HSE06 gives a neutral Pd-on-V antisite (site 2 of 7) in V13Pd3 [Amm2] (32-atom cell) an electronic density of states near the Fermi level (within about 0.4 eV) of 0.662 states/eV per atom.
r2SCAN predicts that the neutral point defect Cu_i in Au5Ag2Cu [C2/m, monoclinic] (cell size N_atoms = 32) has an electronic density of states near the Fermi level (within about 0.4 eV) of 0.278 states/eV per atom.
HSE06 predicts that the point defect Mo_Ti in TiRh3 [Pm-3m, cubic] (1 of 8 replaced) has an electronic density of states near the Fermi level (within about 0.4 eV) of 0.496 states/eV per atom.
PBEsol gives the point defect Co_Cu (next to 8 Cu and 4 Pt) in Pt2AuCu5 [I4/mmm, tetragonal] (1 of 20 replaced) an electronic density of states near the Fermi level (within about 0.4 eV) of 0.542 states/eV per atom, a spin polarization near the Fermi level of -23.87 %, a M_tot per cell of 2.195 μ_B and a maximum local spin moment of 1.901 μ_B.
optB88-vdW predicts that ordered FeS0.5Te0.5 [P4mm, tetragonal] has an electronic density of states near the Fermi level (within about 0.4 eV) of 0.793 states/eV per atom.
HSE06 gives Y3PdAuAgIn3 [P3, trigonal] an electronic density of states near the Fermi level (within about 0.4 eV) of 0.366 states/eV per atom.
r2SCAN gives the neutral point defect V_Mg (14-fold site) in CaMg6Cu6 [P6/mmm, hexagonal] (cell size N_atoms = 39) an electronic density of states near the Fermi level (within about 0.4 eV) of 0.396 states/eV per atom.
HSE06 predicts that the neutral point defect O_i in EuFe4Al8 [I4/mmm, tetragonal] (cell size N_atoms = 26) has an electronic density of states near the Fermi level (within about 0.4 eV) of 0.281 states/eV per atom, a spin polarization near the Fermi level of -17.06 %, a M_tot per cell of 32.63 μ_B and a maximum local spin moment of 6.780 μ_B.
SOGGA predicts that the point defect Zr_La (20-fold site) in La3Pt8Ni [R-3m, rhombohedral] (1 of 12 replaced) has an electronic density of states near the Fermi level (within about 0.4 eV) of 0.695 states/eV per atom.
rVV10 gives Hf2TiS2Se4 [P-3m1, trigonal] (remark: doubtful: the average over energy may be far from the value at the Fermi level itself, and can even change the other way) an electronic density of states near the Fermi level (within about 0.4 eV) of 0.305 states/eV per atom.
SOGGA gives the point defect Ga_Mo in γ-molybdenum monocarbide [P-6m2, hexagonal] (1 of 18 replaced) an electronic density of states near the Fermi level (within about 0.4 eV) of 0.300 states/eV per atom.
HISS gives the point defect Ge_Si (site 1 of 2) in beta-diplatinum silicide (Ge doping level: 16.7%) an electronic density of states near the Fermi level (within about 0.4 eV) of 0.162 states/eV per atom.
LAK gives Ta2Ti3Pt3 [Cmmm, orthorhombic] an electronic density of states near the Fermi level (within about 0.4 eV) of 0.902 states/eV per atom.
LDA predicts that the point defect Bi_Sn in NpIrSn [P-62m, hexagonal] (1 of 9 replaced) has an electronic density of states near the Fermi level (within about 0.4 eV) of 2.223 states/eV per atom, a spin polarization near the Fermi level of 84.71 %, a M_tot per cell of 30.53 μ_B and a maximum local spin moment of 3.283 μ_B.
PBEsol predicts that a neutral Ag vacancy (site 5 of 6) in AuAg15In4 [P4/mmm] (40-atom cell) has an electronic density of states near the Fermi level (within about 0.4 eV) of 0.306 states/eV per atom.
r2SCAN gives the point defect Nb_Co in CsCl-type cobalt monosilicide [Pm-3m, cubic] (Nb doping level: 25%) an electronic density of states near the Fermi level (within about 0.4 eV) of 0.416 states/eV per atom and a spin polarization near the Fermi level of -6.59 %.
HSE06 predicts that the point defect Br_Te in Ba2AuTe2F2 [P-4m2, tetragonal] (1 of 8 replaced) has an electronic density of states near the Fermi level (within about 0.4 eV) of 0.307 states/eV per atom.
r2SCAN gives Pt4GaSn [P4/mmm, tetragonal] an electronic density of states near the Fermi level (within about 0.4 eV) of 0.324 states/eV per atom.
HSE06 predicts that the point defect Cu_Mo in α-molybdenum diboride (Cu doping level: 25%) has an electronic density of states near the Fermi level (within about 0.4 eV) of 0.319 states/eV per atom.
r2SCAN predicts that the point defect S_O in Ca4PtBiO [I4mm, tetragonal] (1 of 5 replaced) has an electronic density of states near the Fermi level (within about 0.4 eV) of 0.314 states/eV per atom.
HSE06 predicts that the neutral point defect Bi_Ag (4-fold site) in Ba2YAg3Bi4 [P-4m2, tetragonal] (cell size N_atoms = 30) has an electronic density of states near the Fermi level (within about 0.4 eV) of 0.244 states/eV per atom.
r2SCAN gives the point defect N_O (3-fold site) in MgRh2BiO6 [R3, rhombohedral] (1 of 24 replaced) an electronic density of states near the Fermi level (within about 0.4 eV) of 0.250 states/eV per atom.
r2SCAN+SOC gives a neutral Ir vacancy in RuIr3O8 [R-3] (24-atom cell) an electronic density of states near the Fermi level (within about 0.4 eV) of 0.524 states/eV per atom.
r2SCAN+SOC gives a neutral Sn-on-Pd antisite in Ca2RhPdSn4 [Amm2] (32-atom cell) an electronic density of states near the Fermi level (within about 0.4 eV) of 0.360 states/eV per atom.